Q: What does r2SCAN on HSE06 geometries give for Ni(Ga) in GaN (charge -1, spin 1, about C1 symmetry, nucleus: Ga with 4 N at 1.90 to 1.96 Å, 3.17 Å from the atom with the most spin)?
A: The quadrupole coupling eQVzz/h of ⁶⁹Ga is -12.1 MHz and the net spin on the atom (in its Voronoi cell) is 0.003 electrons.